Task: estimate the r²SCAN ΔSCF on HSE06 geometries result for an O atom (bonded to 1 H at 0.98 Å and 1 Si at 1.60 Å with an angle of 122°; 3.2 Å from the defect's centre; 3.9 Å into the amorphous SiO2 from the interface) at a Si dangling bond (backed by three O) with added NH2 (charge 0; 2.7 Å into the amorphous SiO2 from the interface) in a stack of SiO2-covered Si(001) (remark: atoms' shifts narrowly missed their lab check; one small model of the interface).
Answer: ΔE_B(O 1s) relative to the same atom in the defect-free system -0.45 eV

Q: What does r²SCAN ΔSCF on r²SCAN+rVV10 geometries give for an O atom (bonded to Mo) of intact adsorbed MoOCl4 on silanol-terminated α-quartz SiO2(0001) slab (geminal SiOH: 9.7 nm⁻²) (adsorption density 0.70 nm⁻²) (remark: not checked against measurements; less sure, as electrons probably drifted into a level that the hole pulls down)?
A: The O 1s binding energy minus that of O bonded to Mo in gaseous MoOCl4 is -1.00 eV and the final-state component ΔE_final of the O 1s shift from O bonded to Mo in MoOCl4 gas is -0.83 eV.

Task: estimate the PBEsol ΔSCF on HSE06 geometries result for an O atom (bonded to 2 Si at 1.61 to 1.62 Å with an angle of 132°; 2.9 Å into the amorphous SiO2 from the Si/SiO2 interface at the channel's upper face) in a stack of aluminum-doped HfO2/SiO2 on (001) silicon (remark: atoms' shifts narrowly missed their lab check; one small model of the interface).
Answer: shift in oxygen 1s binding energy from the average for atoms inside the amorphous SiO2 layer atop the channel -0.07 eV, initial-state (IS) core-level shift ΔE_IS of O 1s, with the mean binding energy inside the amorphous SiO2 on the channel's top face taken as zero -0.01 eV and O 1s CLS, final-state part (ref. mean line inside a-SiO2 on top channel face) -0.06 eV

Q: What does r²SCAN ΔSCF give for an O atom (neighbours Ga at 1.82 Å (which has 4 O), Zn at 2.05 Å (4 O), Zn at 2.12 Å (5 O), In at 2.18 Å (5 O); 2.57 Å from the defect) at an O vacancy (charge 0; the missing O was bonded to 2 In and 1 Ga; nearest metals In at 1.7 Å, In at 1.8 Å, Ga at 2.4 Å, In at 3.0 Å and Ga at 3.4 Å) in amorphous In-Ga-Zn oxide (In:Ga:Zn = 3:2:1) (remark: not checked against measurements; a learned potential made the glass)?
A: The O 1s binding energy relative to the average for oxygen in the defect-free film is 0.26 eV.

Q: What does HSE06 ΔSCF give for an O atom (bonded to 3 Al at 1.77 to 1.86 Å; 3.3 Å from the defect's centre; 2.4 Å into the amorphous Al2O3 from the interface) at an O vacancy with added 2 H (charge +2; 0.9 Å into the amorphous InGa3Zn2O8 from the interface) in a stack of amorphous InGa3Zn2O8 capped with amorphous Al2O3 (remark: atoms' shifts narrowly missed their lab check; one small model of the interface; includes a wider rearrangement of the stack; includes this model's interface dipole)?
A: The ΔBE(O 1s) vs. the interior mean of defect-free amorphous InGa3Zn2O8 is 1.51 eV.

Task: estimate the PBEsol ΔSCF on HSE06 geometries result for an O atom (bonded to 2 Si at 1.59 to 1.63 Å with an angle of 132°; 4.6 Å into the amorphous SiO2 from the interface) in a stack of amorphous SiO2 on an amorphous InGaZnO4 substrate (structural model 2) (remark: atoms' shifts narrowly missed their lab check; one small model of the interface; includes this model's interface dipole).
Answer: E_B − ⟨E_B⟩ for O 1s (average taken inside the amorphous InGaZnO4) 1.89 eV, initial-state O 1s CLS (vs. a-InGaZnO4 interior average) 0.10 eV and O 1s binding-energy shift due to final-state effects (reference: average line inside the amorphous InGaZnO4 film) 1.79 eV

Task: estimate the PBEsol ΔSCF on r²SCAN geometries result for an O atom (bonded to 3 W at 2.00 to 2.12 Å; 1.1 Å outside the electrode's outer plane) in a stack of amorphous SiO2 between W(110) electrodes with 1.8 more O per nm² (remark: atoms' shifts narrowly missed their lab check; one small model of the interface; the stack has a lower, rebuilt form; the shift's zero is unsure by a few tenths of an eV).
Answer: O 1s CLS vs. mean BE in a-SiO2 at 3–5.5 Å from the metal -1.81 eV, initial-state O 1s binding-energy shift, referenced to the average in the a-SiO2 at 3–5.5 Å from the metal 0.48 eV and final-state part of the O 1s CLS (vs. a-SiO2 mean, 3–5.5 Å from the metal) -2.29 eV

Task: estimate the PBEsol ΔSCF on r²SCAN geometries result for an Al-for-Ga substitution in β-gallia (charge 0, on the Ga site with 6 O at 1.94 to 2.07 Å, atom: O with 2 Ga at 1.84 to 1.95 Å and 1 Al at 1.88 Å, 1.9 Å from the defect) (remark: such values missed their lab check).
Answer: O 1s XPS chemical shift vs. the equivalent site in the defect-free crystal -0.01 eV and O 1s XPS chemical shift vs. the mean of all oxygen sites in the defect-free crystal -0.23 eV

Task: estimate the HSE06 ΔSCF on r²SCAN+rVV10 geometries result for an O atom (bonded to 2 Si of the surface) of adsorbed atomic O on pristine (0001) facet of β-phase Si3N4 (adsorption density 0.67 nm⁻²) (remark: not checked against measurements; the surface is metastable, as it has a lower form; a bond of the surface opens).
Answer: O 1s CLS relative to O coordinated to 2 H in an isolated H2O molecule -2.69 eV

Q: What does LAK ΔSCF on r²SCAN geometries give for an O atom (neighbours Ga at 1.82 Å (which has 3 O), Ga at 1.89 Å (4 O), In at 2.22 Å (5 O); 2.98 Å from the defect) at an O vacancy (charge +2; the missing O was bonded to 1 Ga and 2 Zn; nearest metals Ga at 2.5 Å, Zn at 2.8 Å, Zn at 2.9 Å, In at 3.0 Å and Ga at 3.7 Å) in amorphous InGaZnO4 with a low mass density of 4.75 g cm⁻³ (remark: not checked against measurements; a learned potential made the glass; without the cell's charged background, about 0.2 eV higher per unit of positive charge)?
A: The O 1s binding energy relative to the average for oxygen in the defect-free film is 1.04 eV.

Q: What does r²SCAN ΔSCF on HSE06 geometries give for an O atom (bonded to 2 Ga at 1.84 to 1.88 Å and 1 In at 2.07 Å; 4.5 Å from the defect's centre; 4.3 Å into the amorphous InGaZnO4 from the interface) at an O vacancy (charge +2; 6.5 Å into the amorphous InGaZnO4 from the interface) in a stack of amorphous HfO2 on amorphous InGaZnO4 (remark: atoms' shifts narrowly missed their lab check; one small model of the interface)?
A: The ΔE_B(O 1s) relative to the same atom in the defect-free system is 0.49 eV.

Q: What does PBEsol ΔSCF on HSE06 geometries give for an O atom (bonded to 3 Ga at 1.85 to 1.95 Å; 6.0 Å into the β-Ga2O3 from the interface) in a stack of amorphous SiO2 on β-Ga2O3(-201) (remark: atoms' shifts narrowly missed their lab check; one small model of the interface)?
A: The O 1s core-level shift (CLS) referenced to the mean binding energy within the β-phase Ga2O3 is -0.24 eV, the initial-state part of the O 1s shift (relative to the mean line inside the β-Ga2O3) is -0.22 eV and the final-state (screening) part of the O 1s shift (relative to the mean line inside the β-Ga2O3) is -0.02 eV.

Q: What does HSE06 ΔSCF on r²SCAN geometries give for a complex of a Mg-for-Hf substitution and a H interstitial defect in monoclinic hafnium dioxide (charge -1, atom: O with 1 H at 0.99 Å, 2 Hf at 2.13 to 2.23 Å and 1 Mg at 2.25 Å, 1.0 Å from the defect) (remark: such values missed their lab check)?
A: The O 1s XPS chemical shift vs. the equivalent site in the defect-free crystal is 1.30 eV and the O 1s XPS chemical shift vs. the mean of all oxygen sites in the defect-free crystal is 1.04 eV.

Task: estimate the PBEsol ΔSCF on HSE06 geometries result for an O atom (bonded to 1 B at 1.37 Å and 1 Si at 1.68 Å with an angle of 150°; bonded to the added B; 0.7 Å into the amorphous Si4O5N2 from the interface) at a Si dangling bond (backed by two N and one O) with B in place of the Si (charge 0; 1.6 Å into the amorphous Si4O5N2 from the interface) in a stack of Si4O5N2-covered Si(001) (remark: atoms' shifts narrowly missed their lab check; one small model of the interface).
Answer: ΔE_B(O 1s) relative to the same atom in the defect-free system 0.32 eV, initial-state contribution to the O 1s core-level shift relative to the same atom without the defect 0.37 eV and O 1s chemical shift due to final-state effects, relative to the same atom in the defect-free system -0.05 eV

Q: What does r²SCAN ΔSCF on HSE06 geometries give for an O atom (bonded to 2 Si at 1.62 Å with an angle of 146°; 2.5 Å into the amorphous SiO2 from the Si/SiO2 interface at the channel's upper face) in a stack of Hf0.5Zr0.5O2/SiO2/Si(001) (remark: atoms' shifts narrowly missed their lab check; one small model of the interface)?
A: The shift in oxygen 1s binding energy from the average for atoms inside the amorphous SiO2 layer atop the channel is -0.04 eV.

Q: What does r²SCAN ΔSCF on HSE06 geometries give for an O atom (bonded to 1 Al at 1.75 Å and 2 Hf at 2.01 to 2.56 Å; 3.1 Å from the defect's centre; 1.3 Å into the amorphous Al2O3 from the interface) at an O vacancy (charge 0; 0.5 Å into the amorphous Al2O3 from the interface) in a stack of amorphous Al2O3 capped with amorphous HfO2 (remark: atoms' shifts narrowly missed their lab check; one small model of the interface; the band offset between the layers probably has the wrong sign)?
A: The ΔBE(O 1s) vs. the interior mean of defect-free amorphous HfO2 is 0.09 eV.